DFT results

According to SG4, rhombohedral BeSe2Zn (R-3m) has a softest optical mode frequency at q = 0 (negative if unstable) of -36.49 cm^-1.
At the PBEsol+D3(BJ) level, monoclinic Cs2Mg2S4Sr (C2/m) (ε_biax = +1.6% in the (001) plane) shows an atomic volume of 28.0 Å³ per atom.
At the MACE-MPA-0 (machine-learned potential) level, tetragonal ErGeS (P4/nmm) shows a VRH shear modulus G of 48.04 GPa, a Hill Young's modulus E_H of 120.8 GPa, an elastic modulus C11 of 151.1 GPa, an elastic modulus C12 of 73.89 GPa, an elastic modulus C13 of 44.75 GPa and an elastic modulus C33 of 126.0 GPa.
According to HSE06, La2PdPtIn2Ga4 (C222) has a bulk modulus B of 90 GPa.
At the r2SCAN level, CaLi4P2 (R-3m) shows a softest optical mode frequency at q = 0 (negative if unstable) of 147.4 cm^-1.
According to r2SCAN, rhombohedral S3TeZn4 (R3m) (remark: without LO-TO splitting) has a maximum zone-center phonon frequency (no LO-TO splitting) of 335 cm^-1.
According to rev-vdW-DF2, tetragonal Pb4S2SeTe (P4mm) (+3% uniaxial strain parallel to [100]) has a theoretical direct band gap of 0.585 eV.
According to optB86b-vdW, AgAlSiO4 (I-4) has an atomic volume of 13.6 Å³ per atom.
At the PET-OMat-S (machine-learned potential) level, orthorhombic BaGa (Imma) (remark: doubtful: it relaxed to a cell whose proportions differ from the given one's by over 8%) shows an atomic volume of 32.3 Å³ per atom.
At the SCAN level, trigonal CHf2N4 (P-3m1) (-2% uniaxial strain parallel to [0001]) shows a theoretical direct band gap of 2.881 eV.
At the LDA level, trigonal H6IrKPb (P3m1) shows an orientationally averaged electronic relative permittivity ε_r,∞ of 5.659, a direction-averaged n(0) of 2.379 and a refractive index difference n_e − n_o of -0.557.
According to r2SCAN+rVV10, ZrRuCl6 (P31m) (remark: without LO-TO splitting) has a maximum zone-center phonon frequency (no LO-TO splitting) of 344 cm^-1.